Simulation summary

According to DFT-PBEsol, a neutral Xe interstitial in Li2Cu2TeO6 [C2/m] (33-atom cell) has a cell spin magnetic moment of 0.000 Bohr magnetons and a maximum spin magnetic moment on a single atom of 0.541 Bohr magnetons.

According to BEEF-vdW, a neutral missing As atom in Mn2CaNAs [No. 63] (30-atom cell) has a cell spin magnetic moment of 0.995 Bohr magnetons and a maximum spin magnetic moment on a single atom of 3.451 Bohr magnetons.

According to DFT-r2SCAN, a substitutional Cr impurity at the Al site in cubic double perovskite TaAlSr2O6 (1 in 4) has a cell spin magnetic moment of 3 Bohr magnetons and a maximum spin magnetic moment on a single atom of 2.735 Bohr magnetons.

At the DFT-r2SCAN level, Ag substituting for Mg in MgGeP2 [I-42d] (10% Ag) shows a cell spin magnetic moment of 0.926 Bohr magnetons and a maximum spin magnetic moment on a single atom of 0.122 Bohr magnetons.